compound, space group, case, theory, remark, result
rhombohedral tristrontium tungstate (Sr₃WO₆), "R3̄, no. 148", "Nb-for-W substitution (NbW), Wyckoff position 3b at (0, 0, 0.5), most favourable chemical potential limit for the defect", r2SCAN with HSE06 band edges, -, "defect formation energy ΔHD,q (q = 0, EF = EV) 1.36 eV; defect formation energy ΔHD,q (q = -1, EF = EV) 2.47 eV"
MgGa2GeN4, I-42m, -, r2SCAN meta-GGA, signs depend on the cell's orientation, bare electronic contribution to r41 0.76 pm/V; bare electronic contribution to r63 0.78 pm/V
Cs2HgPuBr6, Pmmn, -, r2SCAN+U, -, magnitude of CQ(Hg) 28.7 MHz; highest zero-field quadrupole resonance frequency of the Hg nuclei 15.2 MHz
orthorhombic AuAgBa₂, "Amm2, no. 38", -, r2SCAN meta-GGA, -, Au-site Vzz 12.0 ×10²¹ V/m²; EFG asymmetry parameter η at the Au site 0.44; magnitude of CQ(Au) 159 MHz; highest zero-field quadrupole resonance frequency of the Au nuclei 82.2 MHz
rhombohedral PtNiMn₂Sb₂, "R3m, no. 160", -, r2SCAN meta-GGA, -, Pt-site Vzz 0.01 ×10²¹ V/m²
SrCaZn, P4/nmm, -, r2SCAN meta-GGA, -, ρλ along the worst axis 44.9 ×10⁻¹⁶ Ω m²
rhombohedral ZnRhMg₆Ba₂, "R3̄m, no. 166", -, r2SCAN meta-GGA, -, total magnetic moment per atom 0.00 Bohr magnetons per atom
monoclinic Zr₃O₃N₂, "Cm, no. 8", "S-for-N substitution (SN), Wyckoff site 2a, (x, y, z) = (0.09, 0, 0.18), atomic chemical potentials minimizing the defect formation energy", r2SCAN with HSE06 band edges, further charges may be stable, formation energy with the Fermi level at midgap 1.70 eV
InGeIrO6, P-31c, -, r2SCAN + spin-orbit coupling, -, oxygen orbital moment m_orb for S ∥ c 0.011 μB; m_orb(O) for M ∥ [1 1̄ 0] 0.014 μB
orthorhombic SnCu₂Tl₂S₄, "Ibam, no. 72", single point on the r2SCAN geometry, G0W0 from HSE06, -, "theoretical smallest direct band-gap energy Eg,dir 1.94 eV"
cubic PbSc₃B, "Pm3̄m, no. 221", -, HSE06 + spin-orbit coupling, -, "S (undoped, τ ∝ 1/DOS, 300 K) -32 μV/K; S (undoped, τ ∝ 1/DOS, 600 K) -17 μV/K; S (undoped, τ ∝ 1/DOS, 900 K) 2 μV/K"
orthorhombic AuYLa₂Te₅, "Cmc2₁, no. 36", Mössbauer signal from 197Au nuclei, r2SCAN+rVV10, -, QS(Au) 1.48 mm/s; Au-site Vzz 13.6 ×10²¹ V/m²; EFG asymmetry parameter η at the Au site 0.41
monoclinic hafnium dioxide, "P2₁/c, no. 14", "Ce-for-Hf substitution (CeHf), growth conditions giving the lowest defect formation energy", r2SCAN with HSE06 band edges, further charges may be stable, formation energy with the Fermi level at midgap 0.94 eV
triclinic Ag₂VO₆As, "P1̄, no. 2", "Mo-for-vanadium substitution (Mo_V), growth conditions giving the lowest defect formation energy", r2SCAN with HSE06 band edges, further charges may be stable, formation energy with the Fermi level at midgap 0.21 eV
orthorhombic aluminium sulphide (Al₂S₃), "Cmc2₁, no. 36", -, r2SCAN+rVV10 and r2SCAN, -, polaronic hole mass 2.3 m₀
tetragonal AlZnPt₂Sr, "I4̄m2, no. 119", -, r2SCAN meta-GGA, -, Pt-site Vzz -17.8 ×10²¹ V/m²; EFG asymmetry parameter η at the Pt site 0.18